Computed values

In2Al5P3As4 in R3m
functional: HSE
calculated band gap: 1.99 eV

ordered Cs0.5Rb0.5Te in Pmc2_1, no. 26
functional: DD-RSH-CAM
calculated min. direct gap: 2.393 eV

Y2Co3Al in R-3m, no. 166
functional: HSE
electronic DOS in a window of about ±0.4 eV centered on the Fermi energy: 0.371 states/eV per atom
maximum phonon frequency at Γ (simulation cell): 377.9 cm^-1

Mo2RuNi in P4/mmm, no. 123
functional: GGA-PBEsol
average volume per atom: 13.5 Å^3/atom

ordered AlAs0.5P0.5 in R3m, no. 160
functional: GGA-PBEsol
me*: 0.32 m_0

Ta2CN in P3m1, -2% biaxial strain in the (0001) plane
functional: r2SCAN+rVV10
average volume per atom: 13.1 Å^3/atom

CsYIn2Br6 in R3, no. 146
functional: WC
Debye temperature derived from elastic moduli: 71.33 K

Li2TlBiO4 in I-42m, no. 121
functional: DFT-LDA
average high-frequency dielectric constant: 7.171
n∞ (orientational average): 2.678
double refraction (ne − no): -0.249

MoSe3 in P6_322, no. 182
functional: GGA-PBEsol
average volume per atom: 22.4 Å^3/atom

NaRb2TlI6 in R-3, no. 148
functional: SevenNet-0 (machine-learned potential)
remark: without LO-TO splitting
highest-frequency Γ mode without LO–TO splitting: 105 cm^-1

ordered Ga0.25Al0.75As0.5Sb0.5 in P3m1, no. 156
functional: MS1
remark: doubtful: the gap is so narrow that the bands may be crossed or inverted
calculated min. direct gap: 0.081 eV

BeLiVO4 in I-4, +2.25% biaxial strain in the (100) plane, other dimensions held
functional: HSE
calculated band gap: 5.23 eV